compound, case, theory, remark, result
R3m InGaZnO4 with 6.25% of the O atoms replaced by H (3.1×10²¹ cm⁻³), "crystal with Ga and Zn in separate layers, periodic array of neutral dopants, site beside 1 Ga and 3 Zn, at the undoped r2SCAN lattice, no spin-orbit coupling", LAK on r2SCAN geometries, not checked against measurements, number of free electrons per dopant atom 1
InGaZnO4 (R3m) with Ti on 25% of the Zn sites (3.1×10²¹ cm⁻³), "crystal with Ga and Zn in separate layers, periodic array of neutral dopants, at the undoped r2SCAN lattice, no spin-orbit coupling", DFT-r2SCAN, "not checked against measurements; one dopant per cell can't show mixed charge states; dopant states pin the Fermi level, so the carrier count is an estimate", number of free electrons per dopant atom 0.85
ZnO (P63mc) with Sb on 2.08% of the Zn sites (8.8×10²⁰ cm⁻³), "periodic array of neutral dopants, at the undoped r2SCAN lattice, site symmetry 3m, no spin-orbit coupling", TASK on r2SCAN geometries, "not checked against measurements; another form is close in energy, and other methods may prefer it; one dopant per cell can't show mixed charge states", number of free electrons per dopant atom 1
β-Ga2O3 (C2/m) with Cl on 1.67% of the O sites (9.5×10²⁰ cm⁻³), "periodic array of neutral dopants, site beside 3 Ga (1 of them tetrahedral), at the undoped r2SCAN lattice, no spin-orbit coupling", LAK on r2SCAN geometries, not checked against measurements, number of free electrons per dopant atom 1
ZnO (P63mc) with Ti on 2.08% of the Zn sites (8.8×10²⁰ cm⁻³), "periodic array of neutral dopants, at the undoped r2SCAN lattice, no spin-orbit coupling", TASK on r2SCAN geometries, not checked against measurements, number of free electrons per dopant atom 2
InGaZnO4 (R3m) with Ge on 25% of the In sites (3.1×10²¹ cm⁻³), "crystal with Ga and Zn in separate layers, periodic array of neutral dopants, at the undoped r2SCAN lattice, no spin-orbit coupling", TASK on r2SCAN geometries, not checked against measurements, number of free electrons per dopant atom 1
"Zr-doped β-Ga2O3 (C2/m, 1.67% of Ga sites substituted, 6.3×10²⁰ cm⁻³)", "periodically repeated neutral dopants, site with 6 O neighbors, r2SCAN lattice constants of the pristine host, no SOC", TASK on r2SCAN geometries, not checked against measurements, number of free electrons per dopant atom 1
"As-substituted 4H-SiC (P63mc, dopant concentration 7.6×10²⁰ cm⁻³, 1.56% of C positions)", "charge-neutral periodic doping, hexagonal site bonded to 4 silicon atoms, cell fixed to the undoped r2SCAN lattice, dopant site symmetry 3m, no spin-orbit interaction", HSE06 on r2SCAN geometries, "not checked against measurements; another form is close in energy, and other methods may prefer it", number of free electrons per dopant atom 1
F-43m InAs containing 2.8×10²⁰ cm⁻³ of Ge_In defects (1.56% of In sites), "periodic dopant array, charge state q = 0, cell fixed to the undoped r2SCAN+rVV10 lattice, no SOC", DFT-r2SCAN, not checked against measurements, number of free electrons per dopant atom 1
"Hf-doped β-Ga2O3 (C2/m, 1.67% of Ga sites substituted, 6.3×10²⁰ cm⁻³)", "periodically repeated neutral dopants, site with 6 O neighbors, r2SCAN lattice constants of the pristine host, no SOC", TASK on r2SCAN geometries, not checked against measurements, number of free electrons per dopant atom 1
β-Ga2O3 (C2/m) with Sn on 4.17% of the Ga sites (1.6×10²¹ cm⁻³), "periodic array of neutral dopants, site beside 6 O, at the undoped r2SCAN lattice, site symmetry m, no spin-orbit coupling", DFT-r2SCAN, not checked against measurements, number of free electrons per dopant atom 1
Ge (Fd-3m) with Bi on 0.781% of the Ge sites (3.4×10²⁰ cm⁻³), "periodic array of neutral dopants, at the undoped r2SCAN lattice, no spin-orbit coupling, conduction band edge taken at L", TASK on r2SCAN geometries, not checked against measurements, number of free electrons per dopant atom 1
phosphorus-doped germanium (Fd-3m) with a substitutional dopant concentration of 6.8×10²⁰ cm⁻³ (1.56 at.%), "periodically doped with neutral impurities, r2SCAN cell parameters from before doping, excluding SOC, CB edge read at the L point", LAK on r2SCAN geometries, not checked against measurements, number of free electrons per dopant atom 1
ZnO (P63mc) with I on 2.78% of the O sites (1.2×10²¹ cm⁻³), "periodic array of neutral dopants, at the undoped r2SCAN lattice, no spin-orbit coupling", HSE06 on r2SCAN geometries, not checked against measurements, number of free electrons per dopant atom 1; computed undoped host band gap 2.514 eV
In2O3 (Ia-3) with Si on 6.25% of the In sites (1.9×10²¹ cm⁻³), "periodic array of neutral dopants, site beside 6 O, at the undoped r2SCAN lattice, site symmetry -3, no spin-orbit coupling", DFT-r2SCAN, "not checked against measurements; another form is close in energy, and other methods may prefer it", number of free electrons per dopant atom 1
Ge (Fd-3m) with Sb on 1.85% of the Ge sites (8.1×10²⁰ cm⁻³), "periodic array of neutral dopants, at the undoped r2SCAN lattice, no spin-orbit coupling, conduction band edge taken at L", DFT-r2SCAN, not checked against measurements, number of free electrons per dopant atom 1